Computed values

With r²SCAN, we obtain for cubic Cu₂ZnCl₄ (Fd3̄m) a theoretical density of 4.10 g/cm^3 and a cohesive energy per atom of 2.90 eV atom⁻¹.